Crystal; Space group; Functional; Theoretical electronic band gap [eV]
Be2SnSiP4; I-4; DD-r²SCANH with spin-orbit coupling; 1.66
Zn3Te2Se; Cc; r²SCANh; 2.26